First-principles data

compound & symmetry & system & theory & remark & result \\
\hline
Sr$_{2}$MgBN$_{3}$ & No. 123 & - & DFT-PBEsol & - & hole mass (harmonic mean over directions) 0.896 m_e \\
Hf3ZrN4O2 & Amm2 & - & MACE-MPA-0 (machine-learned potential) & - & volume 18 Å³/atom \\
HgZnSe$_{2}$ & No. 8 & Cm-ordered, unlike-pair fraction 54% & MS1 & doubtful: it includes the strain energy of another functional's geometry & energy relative to the Cm order with 58% unlike pairs 8.631 meV/atom \\
CaNiSi$_{2}$ & No. 194 & uniaxially strained by +2% along [0001] & DFT (r2SCAN) & - & calculated band gap 0.0 eV \\
Pb$_{2}$Hg$_{2}$SSe$_{3}$ & No. 8 & - & DFT-PBEsol & doubtful & lattice constant a 14.10 Å \\
Au$_{9}$In$_{4}$ & No. 215 & - & hybrid DFT (HSE06) & - & density of states within about 0.4 eV of the Fermi level 0.157 states/eV per atom \\
Nb5AlC2 & P-6m2 & - & vdW-DF2 & - & volume 16 Å³/atom \\
tungsten(VI) sulfide & No. 60 & P = 1 GPa & DD-r2SCANH & - & calculated smallest direct gap 1.264 eV \\